Within r2SCAN+D3(BJ), Li2RuCl6 (space group R-3) (remark: doubtful: the run may have ended in a false, metastable or unconverged electronic or spin state) is found to have a minimum optical phonon frequency ω_min at the Γ point (imaginary modes negative) of -550.0 cm⁻¹. Within PBEsol, K2SnCd2Te4 (space group C2/m, No. 12) is found to have a minimum optical phonon frequency ω_min at the Γ point (imaginary modes negative) of 33.67 cm⁻¹, an average high-frequency dielectric constant of 8.572 and a long-wavelength refractive index n_∞ averaged over polarisation directions of 2.928. LiIrSe2 (space group R-3m) (+3% biaxial strain in the (11-20) plane, other dimensions held) was studied in r2SCAN, where its minimum optical phonon frequency ω_min at the Γ point (imaginary modes negative) equals -76.96 cm⁻¹. Within PET-MAD-S 1.6 (machine-learned potential), B19 MoPt (-1% uniaxial deformation along [001]) is found to have a minimum optical phonon frequency ω_min at the Γ point (imaginary modes negative) of 93.29 cm⁻¹. SrMoSe4 (space group I41/a, No. 88) was studied in LDA+U, where its minimum optical phonon frequency ω_min at the Γ point (imaginary modes negative) equals -26.03 cm⁻¹. ordered Hf0.5Ti1.5SiC3 (space group P3m1, No. 156) was studied in r2SCAN, where its minimum optical phonon frequency ω_min at the Γ point (imaginary modes negative) equals 38.61 cm⁻¹. Within PBEsol, Ba2LuAsO6 (space group Fm-3m, No. 225) is found to have a minimum optical phonon frequency ω_min at the Γ point (imaginary modes negative) of 122.1 cm⁻¹, an average high-frequency dielectric constant of 4.612, a κ_l,avg (300 K) of 7.778 W/m·K, a mean phonon thermal conductivity κ_ph at 300 K, excluding phonon-isotope scattering of 7.804 W/m·K, a long-wavelength refractive index n_∞ averaged over polarisation directions of 2.148 and an optical birefringence (extraordinary minus ordinary) of 0.000. Within PBEsol, ordered Cd0.75Zn0.25Se (space group Amm2, No. 38) is found to have a minimum optical phonon frequency ω_min at the Γ point (imaginary modes negative) of 32.78 cm⁻¹. Sr2P2O7 (space group C2/m, No. 12) was studied in PBEsol, where its minimum optical phonon frequency ω_min at the Γ point (imaginary modes negative) equals 52.58 cm⁻¹, its average high-frequency dielectric constant equals 2.733 and its long-wavelength refractive index n_∞ averaged over polarisation directions equals 1.653. Within PBEsol, LiVO3 (space group Cm, No. 8) is found to have a minimum optical phonon frequency ω_min at the Γ point (imaginary modes negative) of 47.12 cm⁻¹, an average high-frequency dielectric constant of 2.941 and a long-wavelength refractive index n_∞ averaged over polarisation directions of 1.715. Within MACE-MPA-0 (machine-learned potential), H4SnNI3 (space group R3) (on the lattice of H4SnNBr3) is found to have a minimum optical phonon frequency ω_min at the Γ point (imaginary modes negative) of 16.08 cm⁻¹. ordered Pb2CdSe2.5Te0.5 (space group P-3m1, No. 164) (under biaxial strain of -0.75% in the (0001) plane) was studied in PBEsol, where its minimum optical phonon frequency ω_min at the Γ point (imaginary modes negative) equals 29.33 cm⁻¹. tetragonal PtS (under biaxial strain of -1.5% in the (100) plane) was studied in PET-MAD-S 1.6 (machine-learned potential), where its minimum optical phonon frequency ω_min at the Γ point (imaginary modes negative) equals 103.8 cm⁻¹. ordered Ga0.25Al0.75N (space group R-3m, No. 166) (+1.5% uniaxial deformation along [1-100]) was studied in PBEsol, where its minimum optical phonon frequency ω_min at the Γ point (imaginary modes negative) equals 140.5 cm⁻¹, its κ_l,avg (300 K) equals 16.70 W/m·K, its κ_lat ⊥ c at 300 K equals 19.96 W/m·K, its phonon thermal conductivity along the c-axis at 300 K equals 10.18 W/m·K and its mean phonon thermal conductivity κ_ph at 300 K, excluding phonon-isotope scattering equals 16.79 W/m·K. Within BEEF-vdW, Ti3Sn (space group Pm-3m) (+1.6% biaxial strain in the (001) plane, other dimensions held) is found to have a minimum optical phonon frequency ω_min at the Γ point (imaginary modes negative) of 144.2 cm⁻¹. Within r2SCAN, tialite (Al2TiO5) is found to have a minimum optical phonon frequency ω_min at the Γ point (imaginary modes negative) of 166.6 cm⁻¹, an average high-frequency dielectric constant of 3.851 and a long-wavelength refractive index n_∞ averaged over polarisation directions of 1.962. In experiments on it, the refractive index is 2.04 (orthorhombic, at 589 nm, greatest principal value). Mo3P (space group Pm-3n) was studied in PBEsol, where its minimum optical phonon frequency ω_min at the Γ point (imaginary modes negative) equals 101.9 cm⁻¹, its electron-phonon coupling parameter equals 0.870 and its electron mean free path λ (300 K) equals 3.578 nm. Ru3Pt2Ni (space group P4/mmm, No. 123) (under biaxial strain of +0.75% in the (100) plane) was studied in HSE06, where its minimum optical phonon frequency ω_min at the Γ point (imaginary modes negative) equals 89.19 cm⁻¹. CdI2-type SiS2 (+0.75% uniaxial deformation along [11-20]) was studied in PBEsol+D3, where its minimum optical phonon frequency ω_min at the Γ point (imaginary modes negative) equals 235.4 cm⁻¹. Within rVV10, SnSTe (space group C2/m, No. 12) (under biaxial strain of +0.8% in the (100) plane) is found to have a minimum optical phonon frequency ω_min at the Γ point (imaginary modes negative) of 50.82 cm⁻¹. Within HSE06, Cu2HgPbS4 (space group I-42m) is found to have a minimum optical phonon frequency ω_min at the Γ point (imaginary modes negative) of 46.84 cm⁻¹. BaMgCu2P2 (space group P-3m1, No. 164) was studied in PET-MAD-S 1.6 (machine-learned potential), where its minimum optical phonon frequency ω_min at the Γ point (imaginary modes negative) equals 86.74 cm⁻¹. Within PBEsol, V3Cr2W7 (space group Immm, No. 71) (under biaxial strain of +1.2% in the (100) plane) is found to have a minimum optical phonon frequency ω_min at the Γ point (imaginary modes negative) of 119.3 cm⁻¹. ordered Sn0.625Si0.375 (space group P-43m, No. 215) was studied in SOGGA, where its minimum optical phonon frequency ω_min at the Γ point (imaginary modes negative) equals 45.00 cm⁻¹.